Simulation summary

According to r²SCAN+rVV10, TiAlAs2 (Cmc2_1, #36) has a site magnetic moment (max.) of 0.35 μB, a saturation magnetization of 0.00 T, a magnitude of the spin polarization at the Fermi level of 0.00 % and a min(E_non-FM) − EFM of -11 meV per magnetic atom. At the DFT (r2SCAN) level, MnB3 (C2/m, #12) shows a site magnetic moment (max.) of 0.67 μB, a saturation magnetization of 0.00 T, a magnitude of the spin polarization at the Fermi level of 0.00 % and a min(E_non-FM) − EFM of -10 meV per magnetic atom. At the DFT (r2SCAN) level, Nb3V2N6 (P6_3/mcm, #193) shows a site magnetic moment (max.) of 0.71 μB, a saturation magnetization of 0.12 T, a magnitude of the spin polarization at the Fermi level of 77 % and a min(E_non-FM) − EFM of 17 meV per magnetic atom. At the r²SCAN+rVV10 level, Mn(SH)Br (P3m1, #156) shows a site magnetic moment (max.) of 4.35 μB, a saturation magnetization of 0.00 T and a min(E_non-FM) − EFM of -20 meV per magnetic atom.